r²SCAN predicts that an O atom (bonded to 2 In and 1 Ga; to 3 In and 1 Ga without the defect; 2.51 Å from the defect) at an O vacancy holding two H (charge +2; as one H on metal and a hydroxyl; the missing O was bonded to 2 In and 1 Ga; nearest metals Ga at 1.7 Å, In at 2.0 Å, In at 2.3 Å, In at 3.6 Å and Zn at 4.6 Å) in low-density a-InGaZnO₄ (ρ = 4.75 g/cm³) (remark: not checked against measurements; a learned potential made the glass; without the cell's charged background, about 0.2 eV higher per unit of positive charge; with the core hole its sign may differ) has an initial-state O 1s core-level binding energy shift relative to the O average in the defect-free film of -0.03 eV and an O 1s BE shift (initial state only, same atom, defective minus pristine) of 0.44 eV.